DFT results

Calculations on the (010) surface of BaCuZn2 (Cmcm) with r2SCAN yield a γ_surf of 0.63 J/m2. With r2SCAN, we obtain for the (211) surface of Ga2SbP (I-42d, no. 122) a γ_surf of 0.74 J/m2. Calculations on the (112) surface of Mo5B3 (I4/mcm, no. 140) with r2SCAN yield a γ_surf of 3.04 J/m2. With r²SCAN+rVV10, we obtain for the (100) surface of BaCu2O2 (I41/amd, no. 141) a γ_surf of 0.79 J/m2. With r2SCAN, we obtain for the (110) surface of VNi4Ge (C2/m, no. 12) a γ_surf of 2.23 J/m2. Calculations on the (013) surface of LiAlTiO4 (Imma) with r2SCAN yield a γ_surf of 1.46 J/m2. Calculations on the (110) surface of Ag2ZnIn2S5 (C2, no. 5) with r2SCAN (remark: may be polar) yield a γ_surf of 0.52 J/m2. With r2SCAN, we obtain for the (10-11) surface of SrPd3Zn2 (P6/mmm) a γ_surf of 1.27 J/m2. Calculations on the (210) surface of Nb6RuZn (Pm-3, no. 200) with r2SCAN yield a γ_surf of 2.53 J/m2. Calculations on the (111) surface of TaNiB (Cmcm) (no spin) with r²SCAN+rVV10 yield a γ_surf of 3.16 J/m2. Calculations on the (10-12) surface of Hf5NiSn3 (P63/mcm) (no spin) with PBEsol (remark: perhaps lowered by a distortion) yield a γ_surf of 1.73 J/m2. With r²SCAN+rVV10, we obtain for the (213) surface of LiBiF4 (I41/a, no. 88) a γ_surf of 0.58 J/m2.